First-principles data

Within HSE06@PBE, the orthorhombic ordered Hf0.5Zr0.5O2(010) surface (space group Pmmn) (3.6 Å thick) is found to have a calculated band gap of 5.54 eV. trigonal C2 N1 Nb3 Ta3 (space group P3) was studied in r2SCAN meta-GGA, where its N(E) within ~0.4 eV of E_F equals 0.336 states/eV per atom and its enthalpy of mixing ΔH_mix from the P31m end members TaNbN and TaNbC equals -13.85 meV/atom.